Calculated properties

Formula, System, Functional, Remark, Result
pre-reaction complex of the gas-phase addition WO2Cl2 + NH3 → WO(NH2)(OH)Cl2, multiplicity = 1, ωB97X-D3(BJ), -, H–N distance (bond broken in the reaction) 1.02 Å; Mayer bond index of the H-N bond that the reaction cleaves 0.96; tungsten–nitrogen distance for the bond that the reaction forms 2.27 Å; W–N Mayer BO (bond made in the reaction) 0.45; hydrogen–oxygen distance for the bond that the reaction forms 2.80 Å; H–O Mayer BO (bond made in the reaction) 0.00
[ReO3(H3SiO4)(H2O)2] (solvent: water), "distorted octahedral, singlet, ligand bound by 1 O, protonated at O ×3; ligand, in any protonation state: silicate", B3LYP-D4/C-PCM with no outer waters, -, highest harmonic frequency 3820 cm^-1
Σ3 [1-10] (77-8)/(-1-14) asymmetrical tilt grain boundary in bcc molybdenum, -, PBEsol, the same calculation in r2SCAN missed its lab check, "grain-boundary energy, γGB 0.945 J/m2"
La in place of Hf at the head-to-tail 90° domain wall on (011) in polar orthorhombic (Pca21) HfO2, "a twin that exchanges b and c, by the operation (a,c,b), charge -1, defect at (0, 0, 0) of the non-polar parent's cell, one defect per 74 Å² of wall", r²SCAN+rVV10, -, "distance from La to its nearest bonded neighbour at the lowest-energy domain-wall site 2.22 Å; net atomic charge of La from Bader analysis, most stable site at the DW 2.14 e; shortest La bond length in the preferred domain 2.21 Å; net Bader charge of La in the lower-energy domain 2.14 e"
HfO2/SiO2 on Si(001) (model 2), mean line of the regular Si atoms inside the amorphous SiO2 on the channel's upper face in a stack, PBEsol ΔSCF on HSE06 geometries, one small model of the interface; includes this model's interface dipole, "Si 2p core-electron binding energy (CEBE) from the Si VBM, with one-line calibration to experiment 103.33 eV"
otherwise hydrogen-terminated 4H-SiC(000-1) surface, "reaction SiH3* + H* → SiH2* + H2(g) (elimination from an adsorbed fragment; the group's H leaves with the other site's H) at two neighbouring top atoms (C-SiH3 and C-H), slab area 0.98 nm² per cell", r²SCAN+rVV10, charges from the smooth valence density, atoms-in-molecules (Bader) charge on the reacting carbon in the activated complex -2.51 e; atoms-in-molecules (Bader) charge on the reacting silicon in the activated complex 2.63 e
[In(HO2)3(H2O)3] (solvent: water), "octahedral, singlet, ligand bound by 3 O, protonated at O ×3; ligand, in any protonation state: peroxide", B3LYP-D4/C-PCM with no outer waters, -, O–H bond length for the most positively charged H 0.972 Å; zero-point energy 326.1 kJ/mol; co-ordination number of the indium centre 6
one F atom replacing one O atom in a-InGaZnO4 at a reduced density of 4.75 g/cm³, "in place of O that was bonded to Ga at 1.84 and 2.02 Å, In at 2.25 Å and Zn at 2.35 Å, Fermi energy at the conduction band edge, with respect to ½F2 and ½O2", r²SCAN, a learned potential made the glass; not checked against measurements; one site in one model; in a larger cell the conduction band may take its electrons; includes a lasting rearrangement of the glass, charged-state formation energy (q = -1) 0.48 eV